CdTe₁₋ₓSₓ (x = 0.371) (F4̄3m, No. 216), chemically disordered alloy / DFT-HSE06 / calculated band gap with spin-orbit coupling 1.33 eV / calculated gap bowing 1.15 eV / bowing with spin-orbit coupling 1.25 eV